Computed values

When YNbPd$_{2}$Se$_{5}$ (space group C2, #5) is calculated with r2SCAN+rVV10, the net moment is 0.00 μB/atom.
We ran r2SCAN+rVV10 on PtHf$_{2}$S$_{5}$ (space group P-3m1, #164) and found that its calculated band gap is 0.00 eV.